At the r²SCAN level, TiNa$_{2}$PoO$_{6}$ (R3, No. 146) shows an energy of formation of -1.91 eV/atom.

According to r²SCAN, the Pd-In compound Pd$_{5}$In (Cmmm, No. 65) has an energy of formation of -0.34 eV/atom.

According to r2SCAN+rVV10, NaSnP (P63mc) has an energy of formation of -0.39 eV/atom.

At the r²SCAN level, the Ta-W compound TaW$_{7}$ (Im$\bar{3}$m, No. 229) shows an energy of formation of -0.06 eV/atom.

At the r²SCAN level, Pu₂NaK₃O₉ (P-3m1) shows an energy of formation of -2.30 eV/atom.

At the r²SCAN level, the Y-Pt-Ga compound Y$_{2}$Pt$_{3}$Ga$_{5}$ (Cmc2$_{1}$, No. 36) shows an energy of formation of -0.97 eV/atom.

According to r²SCAN, Cr$_{4}$Mo$_{2}$Ge$_{3}$C$_{3}$ (C2/c, No. 15) has an energy of formation of -0.04 eV/atom.

According to r²SCAN, Nb3V2W3 (Immm) has an energy of formation of -0.01 eV/atom.

At the r2SCAN+rVV10 level, FrEuZnTe$_{3}$ (francium europium zinc telluride) (Cmcm, No. 63) shows an energy of formation of -1.17 eV/atom.

According to r2SCAN+rVV10, YCsSeS (P$\bar{3}$m1, No. 164) has an energy of formation of -2.11 eV/atom.

According to r²SCAN, La$_{2}$Ni$_{3}$AlGe$_{4}$ (lanthanum nickel aluminum germanide) (P$\bar{4}$m2, No. 115) has an energy of formation of -0.71 eV/atom.

According to r2SCAN+rVV10, RbLaHgSe$_{3}$ (rubidium lanthanum mercury selenide) (Cmcm, No. 63) has an energy of formation of -1.48 eV/atom.